Compound & Symmetry & Method & Volume [Å³ per atom] \\
\hline
YZrI6 & P-1 & r²SCAN+rVV10 & 39.6 \\